DFT results

Q: What does r²SCAN+rVV10 give for MgHgZn2Te4 (magnesium mercury zinc telluride) (space group #82)?
A: The volumetric mass density is 5.81 g cm⁻³, the decomposition energy ΔEd (compound minus competing phases) is 11 meV/atom and the E_coh is 2.55 eV atom⁻¹.

Q: What does r²SCAN+rVV10 give for LiAlSi7C8 (space group #8)?
A: The volumetric mass density is 3.14 g cm⁻³, the decomposition energy ΔEd (compound minus competing phases) is 96 meV/atom and the E_coh is 6.14 eV atom⁻¹.

Q: What does DFT (r2SCAN) give for intermetallic Co5Ir4 (space group #63)?
A: The volumetric mass density is 15.74 g cm⁻³, the decomposition energy ΔEd (compound minus competing phases) is 33 meV/atom, the E_coh is 5.76 eV atom⁻¹ and the N(EF) is 0.69 per eV per atom.

Task: estimate the DFT (r2SCAN) result for Sr5Pb3F (strontium lead fluoride) (space group #140).
Answer: volumetric mass density 5.89 g cm⁻³, decomposition energy ΔEd (compound minus competing phases) -9 meV/atom, E_coh 3.35 eV atom⁻¹ and N(EF) 0.45 per eV per atom

Task: estimate the DFT (r2SCAN) result for intermetallic NbPtAl (space group #216).
Answer: volumetric mass density 9.48 g cm⁻³, decomposition energy ΔEd (compound minus competing phases) 21 meV/atom and E_coh 6.02 eV atom⁻¹

Task: estimate the DFT (r2SCAN) result for Ni9Al6Si10 (nickel aluminum silicide) (space group #166).
Answer: volumetric mass density 4.93 g cm⁻³, decomposition energy ΔEd (compound minus competing phases) 11 meV/atom, E_coh 4.91 eV atom⁻¹ and N(EF) 0.18 per eV per atom

Task: estimate the r²SCAN+rVV10 result for AcCl3 (actinium chloride) (space group #176).
Answer: volumetric mass density 4.84 g cm⁻³, decomposition energy ΔEd (compound minus competing phases) -1471 meV/atom and E_coh 4.91 eV atom⁻¹
In experiments on AcCl3 (P63/m), the density is 4.81 g/cm³ (hexagonal, 293 K).

Q: What does DFT (r2SCAN) give for Cs2RbAl3Si3 (cesium rubidium aluminum silicide) (space group #193)?
A: The volumetric mass density is 2.97 g cm⁻³, the decomposition energy ΔEd (compound minus competing phases) is 49 meV/atom and the E_coh is 3.05 eV atom⁻¹.

Q: What does DFT (r2SCAN) give for Pb(CO3)2 (space group #14)?
A: The volumetric mass density is 5.02 g cm⁻³, the decomposition energy ΔEd (compound minus competing phases) is 75 meV/atom and the E_coh is 5.11 eV atom⁻¹.

Task: estimate the r²SCAN+rVV10 result for KBe6IBr12 (space group #148).
Answer: volumetric mass density 3.49 g cm⁻³, decomposition energy ΔEd (compound minus competing phases) 77 meV/atom and E_coh 3.29 eV atom⁻¹

Task: estimate the DFT (PBEsol) result for BGO (Bi4Ge3O12).
Answer: volumetric mass density 7.15 g cm⁻³ and decomposition energy ΔEd (compound minus competing phases) -11 meV/atom
As measured, it has a density of 7.13 g/cm³ (undoped).

Task: estimate the r²SCAN+rVV10 result for Rb2AgTbCl6 (rubidium silver terbium chloride) (space group #14) (spin-restricted).
Answer: volumetric mass density 3.76 g cm⁻³

Task: estimate the DFT (r2SCAN) result for Li4MoO5 (lithium molybdenum oxide) (space group #2).
Answer: volumetric mass density 3.85 g cm⁻³, decomposition energy ΔEd (compound minus competing phases) 10 meV/atom and E_coh 4.89 eV atom⁻¹

Task: estimate the vdW-DF-cx result for TaS2 (space group P-62c).
Answer: volumetric mass density 6.86 g cm⁻³, decomposition energy ΔEd (compound minus competing phases) 16 meV/atom and N(EF) 0.75 per eV per atom
Experiment gives TaS2 (phase not stated) a density of 6.86 g/cm³.

Q: What does DFT (r2SCAN) give for Be2GeSiN4 (space group #7)?
A: The volumetric mass density is 4.12 g cm⁻³, the decomposition energy ΔEd (compound minus competing phases) is 3 meV/atom and the E_coh is 5.47 eV atom⁻¹.

Q: What does DFT (r2SCAN) give for V6NiPd (space group Pm-3)?
A: The volumetric mass density is 7.42 g cm⁻³, the decomposition energy ΔEd (compound minus competing phases) is 15 meV/atom, the E_coh is 4.75 eV atom⁻¹ and the N(EF) is 0.94 per eV per atom.

Task: estimate the r²SCAN+rVV10 result for WSiO5 (space group #87).
Answer: volumetric mass density 5.15 g cm⁻³, decomposition energy ΔEd (compound minus competing phases) 91 meV/atom and E_coh 6.47 eV atom⁻¹

Q: What does r²SCAN+D4 give for Nb2PtTe6 (space group C2/m)?
A: The volumetric mass density is 7.65 g cm⁻³, the decomposition energy ΔEd (compound minus competing phases) is 34 meV/atom and the N(EF) is 0.22 per eV per atom.

Q: What does r²SCAN+rVV10 give for SrNb2Se4 (strontium niobium selenide) (space group #11)?
A: The volumetric mass density is 5.72 g cm⁻³, the decomposition energy ΔEd (compound minus competing phases) is 85 meV/atom, the E_coh is 5.10 eV atom⁻¹ and the N(EF) is 0.21 per eV per atom.

Q: What does DFT (r2SCAN) give for Pb2Mn2O7 (lead manganese oxide) (space group #227)?
A: The volumetric mass density is 8.33 g cm⁻³, the decomposition energy ΔEd (compound minus competing phases) is 85 meV/atom, the E_coh is 4.45 eV atom⁻¹ and the N(EF) is 0.25 per eV per atom.

Q: What does DFT (r2SCAN) give for Ti2TaHg2N2 (space group P-3m1)?
A: The volumetric mass density is 11.39 g cm⁻³, the decomposition energy ΔEd (compound minus competing phases) is 74 meV/atom, the E_coh is 5.01 eV atom⁻¹ and the N(EF) is 0.38 per eV per atom.

Q: What does r²SCAN+rVV10 give for NaYMgGe2Se6 (space group #149)?
A: The volumetric mass density is 4.27 g cm⁻³, the decomposition energy ΔEd (compound minus competing phases) is 23 meV/atom and the E_coh is 3.98 eV atom⁻¹.

Q: What does DFT (r2SCAN) give for intermetallic LiCo2Ni2 (space group #139)?
A: The volumetric mass density is 7.27 g cm⁻³, the decomposition energy ΔEd (compound minus competing phases) is 83 meV/atom, the E_coh is 4.00 eV atom⁻¹ and the N(EF) is 0.85 per eV per atom.

Q: What does r²SCAN+rVV10 give for Ti3Au2ZnGa6 (space group P4/mmm)?
A: The volumetric mass density is 9.17 g cm⁻³, the decomposition energy ΔEd (compound minus competing phases) is 7 meV/atom, the E_coh is 3.95 eV atom⁻¹ and the N(EF) is 0.45 per eV per atom.